We ran r2SCAN meta-GGA on Pt10CoNi (P2/m) (remark: not the ground state) and found that its E_f is -0.02 eV per atom. We ran DFT-LDA on KHCl2 (I4/mcm) (remark: doubtful: it includes the strain energy of another functional's geometry) and found that its E_f is -1.48 eV per atom. We ran HSE06 hybrid DFT on Sr2ZrNbO6 (C2/m) (remark: doubtful: a missing or small moment may come from starting with too little spin, or none) and found that its E_f is -3.11 eV per atom. When ordered Hf0.25Zr0.75CoNiIn (P-43m) is calculated with LAK (remark: doubtful: it includes the strain energy of another functional's geometry), the E_f is -0.32 eV per atom.